[DFT-LDA] scandium- and phosphorus-doped TiO2 anatase (1 Sc and 1 P in place of titanium in 8 formula units), fully optimized lattice, most stable atomic arrangement found (remark: the same calculation in r2SCAN+rVV10 missed its lab check; these methods wrongly put other TiO2 phases below rutile): ΔE_tot w.r.t. the rutile-type phase = -49.8 meV per formula unit
[HSE06 on r2SCAN+rVV10 geometries] TiO2 in the anatase structure with Ti-site substitution of 2 Si per 8 f.u., single quasi-random supercell, zero stress (remark: the same calculation in r2SCAN+rVV10 missed its lab check; these methods wrongly put other TiO2 phases below rutile): ΔE_tot w.r.t. the rutile-type phase = -54.0 meV per formula unit
[r2SCAN+rVV10] Ce-substituted brookite TiO2 (2 Ce replacing Ti per 8 formula units), single quasi-random supercell, zero stress (remark: this method missed its lab check; the rutile cell is partly reconstructed; these methods wrongly put other TiO2 phases below rutile; the brookite cell's phonons weren't tested): ΔE_tot w.r.t. the rutile-type phase = -27.4 meV per formula unit
[HSE06 on r2SCAN+rVV10 geometries] anatase TiO2 with 1 Ge for Ti in 8 formula units, stress-free (remark: the same calculation in r2SCAN+rVV10 missed its lab check; these methods wrongly put other TiO2 phases below rutile): ΔE_tot w.r.t. the rutile-type phase = -66.9 meV per formula unit